Calculated properties

1T-Li$_{2}$NiO$_{2}$
functional: r2SCAN
maximum magnetic moment on an individual atom: 1.63 μB
saturation magnetization: 0.00 T
ferromagnetic stabilization energy relative to the lowest competing magnetic order: -1 meV per magnetic atom